Computed values

formula; case; theory; remark; result
m-HfO2; Ag on the Hf site, charge -2, spin 1/2, about C1 symmetry, nucleus: Hf with 7 O at 1.97 to 2.25 Å, 3.82 Å from the atom with the most spin; DD-PBE0 on HSE06 geometries; "hardly checked against measurements for such a metal; the isotropic part lacks core polarization"; "¹⁷⁷Hf Fermi contact hyperfine interaction 6.46 MHz; dipolar ¹⁷⁷Hf hyperfine coupling constant T (A∥ = a_iso + 2T) 0.97 MHz"
NH2-terminated α-cristobalite SiO2(101) (4.9 NH2/nm²); "band of the Si-N stretch of NH2 bonded to Si (mixed with the motion of the slab's own bonds; 7 modes per cell) at the reacting site before the step N-H* + HfCl4 → N-HfCl3* + HCl, 1.6 nm² cell"; r2SCAN+rVV10; one of several forms of this termination; "avg. bond length (stretching bonds) 1.707 Å; longitudinal interatomic force constant (Cartesian IFC) of the bond 22.5 eV/Å²"